Calculated properties

We ran MS2 on Mg5HgSe2Te4 (P3m1) (remark: doubtful: it includes the strain energy of another functional's geometry) and found that its formation energy is -0.93 eV/atom.
We ran PBEsol on FeCoB (Cm) and found that its formation energy is -0.35 eV/atom.
When RuNi (Pm-3m) is calculated with RPBE (remark: doubtful: it includes the strain energy of another functional's geometry), the formation energy is 0.27 eV/atom.
We ran PBE on Mg3GeO4 (Cmmm) and found that its formation energy is -2.13 eV/atom.
We ran MACE-MPA-0 (machine-learned potential) on Pb4MgSnTe6 (P-3m1) and found that its formation energy is -0.47 eV/atom.
When Ru2Pt (P63/mmc) is calculated with WC (remark: doubtful: it includes the strain energy of another functional's geometry), the formation energy is 0.02 eV/atom.
When BaSrZr2O6 (Imm2) is calculated with MACE-MPA-0 (machine-learned potential), the formation energy is -3.38 eV/atom.
When NaMgSb (P4/nmm) is calculated with revTPSS, the formation energy is -0.55 eV/atom.
When ZrSi3 (I4/mmm) is calculated with PBE, the formation energy is -0.19 eV/atom.
We ran PET-OMat-S (machine-learned potential) on Ga4SbAs2P (P-42m) and found that its formation energy is -0.27 eV/atom.
When SnSiO4 (Cmmm) is calculated with PBEsol, the formation energy is -2.12 eV/atom.
Experimentally, SiC (F-43m) has a formation enthalpy of -65.3 kJ/mol (β, cubic, 298 K). We ran PBE on 3C-SiC (F-43m) and found that its formation energy is -0.24 eV/atom.
When PbSi4C4Sn (P3m1) is calculated with r2SCAN (remark: doubtful: it includes the strain energy of another functional's geometry), the formation energy is 0.26 eV/atom.
We ran MACE-MPA-0 (machine-learned potential) on Cu2ZnTiS4 (Pmn21) and found that its formation energy is -0.75 eV/atom.
When Rh4Ni4Zn5C4 (Cmmm) is calculated with PBE, the formation energy is 0.18 eV/atom.
We ran SevenNet-0 (machine-learned potential) on HfZrGe2Se8 (C222) (remark: doubtful: it relaxed to a cell whose proportions differ from the given one's by over 8%) and found that its formation energy is -0.61 eV/atom.